With PBEsol, we obtain for zinc incorporated on the gallium sublattice (ZnGa) (site 3 of 3) in Ga5InP6 (Pmm2, no. 25) (1 in 10) a substitution energy of 0.88 eV.
Calculations on manganese incorporated on the scandium sublattice (MnSc) (site 2 of 2) in Ba3O9Sc4 (R-3m, no. 166) (1 in 12) with r2SCAN+rVV10 yield a substitution energy of 4.43 eV.
Calculations on gold incorporated on the platinum sublattice (AuPt) (site 1 of 4) in In3Pt7 (P-1, no. 2) (1 in 21) with WC (remark: doubtful: it includes the strain energy of another functional's geometry) yield a substitution energy of 0.31 eV.
With r²SCAN, we obtain for indium incorporated on the aluminum sublattice (InAl) (3-fold site) in Al5Ba3 (P63/mmc, no. 194) (1 in 20) a substitution energy of -0.52 eV.
With LDA, we obtain for tin incorporated on the arsenic sublattice (SnAs) in AlAs2Ga7P6 (Cmm2, no. 35) (1 in 4) (remark: doubtful: it includes the strain energy of another functional's geometry) a substitution energy of 1.57 eV.
Calculations on Fe substituting for Ru in YRu4P2 (P42/mnm) (1 in 16) with HSE06 (remark: doubtful) yield a substitution energy of 0.04 eV.
With PBEsol, we obtain for Ga substituting for Si in Sc5SiS4 (I4/m) (1 in 4) a substitution energy of 0.54 eV.
With HSE06, we obtain for arsenic incorporated on the phosphorus sublattice (AsP) in AlHPRb (P63mc, no. 186) (1 in 18) a substitution energy of 0.05 eV.
Calculations on bromine incorporated on the iodine sublattice (BrI) in AcIO2Sr (I4mm, no. 107) (1 in 5) with r²SCAN yield a substitution energy of -0.36 eV.
With MACE-MPA-0 (machine-learned potential), we obtain for Na substituting for Mg in MgCN2 (R-3m) (1 in 16) a substitution energy of 1.71 eV.
With PBEsol+D3(BJ), we obtain for zinc incorporated on the aluminum sublattice (ZnAl) in Al6Ge5 (R-3c, no. 167) (1 in 24) (remark: doubtful: it includes the strain energy of another functional's geometry) a substitution energy of 0.36 eV.
With vdW-DF-cx, we obtain for nitrogen incorporated on the oxygen sublattice (NO) in NaO4Pt3 (Pm-3n, no. 223) (1 in 16) (remark: doubtful: it includes the strain energy of another functional's geometry) a substitution energy of 2.26 eV.